Computed values

AM05 run on BaFe2S4 (space group I4/m), -1% uniaxial strain along [001] (remark: doubtful: the average over energy may be far from the value at the Fermi level itself, and can even change the other way) finished: electronic density of states near the Fermi level (within about 0.2 eV) = 0.677 states/eV per atom